Computed values

## AuLi2Zn (F-43m)
r2SCAN results
magnetic moment per atom: 0.00 Bohr magnetons per atom

## O3Rb3Tl (P21/c)
r²SCAN+rVV10 results
magnetic moment per atom: 0.00 Bohr magnetons per atom

## Nb5W4 (I4/mmm)
r2SCAN results
magnetic moment per atom: 0.00 Bohr magnetons per atom

## Sr2PtGe2 (Immm)
r2SCAN results
magnetic moment per atom: 0.00 Bohr magnetons per atom

## H4RuSm (Cmcm)
HSE06+D3 results
remark: 4f moments left out
magnetic moment per atom: 0.00 Bohr magnetons per atom

## La4N5Ta (I4/m)
r2SCAN results
magnetic moment per atom: 0.00 Bohr magnetons per atom

## La4S3 (I-43d)
r2SCAN results
magnetic moment per atom: 0.00 Bohr magnetons per atom

## chalcopyrite MgSiP2 (I-42d)
HSE06+D3 results
magnetic moment per atom: 0.00 Bohr magnetons per atom

## Ni34O40Tc3 (I4/mmm)
r²SCAN+U results
magnetic moment per atom: 0.12 Bohr magnetons per atom

## AgAsO2 (C2)
r2SCAN results
magnetic moment per atom: 0.00 Bohr magnetons per atom

## NaSb2Te4 (R-3m)
r²SCAN+rVV10 results
magnetic moment per atom: 0.00 Bohr magnetons per atom

## Ca2O4Pd (I4/mmm)
r2SCAN results
magnetic moment per atom: 0.00 Bohr magnetons per atom

## HfIrGe (Pnma)
r2SCAN results
magnetic moment per atom: 0.00 Bohr magnetons per atom

## Ag2In2S3Te (C2)
r²SCAN+rVV10 results
magnetic moment per atom: 0.00 Bohr magnetons per atom

## Zr3FeN (Cmcm)
r2SCAN results
magnetic moment per atom: 0.00 Bohr magnetons per atom

## ordered VW0.5Mo0.5 (Fm-3m)
r2SCAN results
magnetic moment per atom: 0.00 Bohr magnetons per atom

## AlN8Ta7 (Fm-3m)
r2SCAN results
magnetic moment per atom: 0.00 Bohr magnetons per atom

## BeTe2Zn (P-4m2)
HSE06 results
magnetic moment per atom: 0.00 Bohr magnetons per atom

## Ba6Bi3O (Cmc21)
PBEsol results
magnetic moment per atom: 0.00 Bohr magnetons per atom

## CrO3 (Ama2)
HSE06+D3 results
magnetic moment per atom: 0.00 Bohr magnetons per atom

## Cu5S4 (I-42m)
r²SCAN+rVV10 results
magnetic moment per atom: 0.00 Bohr magnetons per atom

## InTc (P4/nmm)
r²SCAN+rVV10 results
magnetic moment per atom: 0.00 Bohr magnetons per atom

## MgAg2Hg (I-4m2)
r2SCAN results
magnetic moment per atom: 0.00 Bohr magnetons per atom

## ordered Cd0.75Zn0.25S (P-43m)
HSEsol results
magnetic moment per atom: 0.00 Bohr magnetons per atom